First-principles data

the Be8 Co1 Cu3 (01-18) surface (R3m) was studied in r2SCAN meta-GGA, where its surface formation energy equals 2.43 J m-2.
the As1 Ca1 Ir2 Si1 (100) surface (P4/nmm) was studied in r2SCAN meta-GGA, where its surface formation energy equals 1.07 J m-2.
Within r2SCAN meta-GGA, the Ga1 In1 K2 S4 (001) surface (C2/c) is found to have a surface formation energy of 0.26 J m-2.
the Be3 Cu1 (01-12) surface (R3m) was studied in r2SCAN meta-GGA, where its surface formation energy equals 2.35 J m-2.
Within r2SCAN meta-GGA, the As1 Hf4 Ir2 Pd2 Sb1 Sn2 (310) surface (C2) (remark: may be polar) is found to have a surface formation energy of 1.89 J m-2.
the C2 Ta3 (10-10) surface (P6_3mc) was studied in r2SCAN meta-GGA, where its surface formation energy equals 2.62 J m-2.
The (112) surface of Ni4Zn2AlGe (P4/mmm) (no spin) was studied in DFT (PBEsol), where its surface formation energy equals 1.53 J m-2.
Within r2SCAN+U+rVV10, the As2 Fe1 O4 (201) surface (P4_2/mbc) is found to have a surface formation energy of 0.56 J m-2.
Within r2SCAN meta-GGA, the Al2 Cu1 Hf2 N5 (0001) surface (R-3m) is found to have a surface formation energy of 2.23 J m-2.
the In1 K1 Te2 (11-23) surface (R-3m) was studied in r2SCAN+rVV10, where its surface formation energy equals 0.34 J m-2.
Within r2SCAN+rVV10, the germanium dioxide (0001) surface (P6_3/mmc) (remark: perhaps lowered by a distortion) is found to have a surface formation energy of 0.18 J m-2.
the Ir2 Sn1 Te1 (10-10) surface (P-6m2) was studied in r2SCAN meta-GGA, where its surface formation energy equals 0.94 J m-2.